Computed values

When CuPt-ordered InGaP<sub>2</sub> (space group R3m) is calculated with r2SCAN+rVV10, the density is 4.50 g/cm³, the energy above competing phases is 41 meV/atom and the cohesive energy is 3.59 eV/atom.